Calculated properties

Compound; Symmetry; Theory; Result
CuNiS2; R3m; GGA-PBEsol; "G 30 GPa; Young's modulus E 83 GPa"
YOsB2; Pnma; r²SCAN; net magnetization 0.00 μB/atom